First-principles data

compound; system; theory; remark; initial-state Cu 2p core-level binding-energy shift relative to the perfect crystal, averaged over 6 atoms 2.9 Å from the defect center [eV]; initial-state Cu 2p core-level binding-energy shift relative to the perfect crystal, averaged over 6 atoms 3.0 Å from the defect center [eV]
cuprite (Cu2O); point defect v_Cu, charge -1; DFT-r2SCAN; such values missed their lab check, which had only other elements; -0.56; -0.61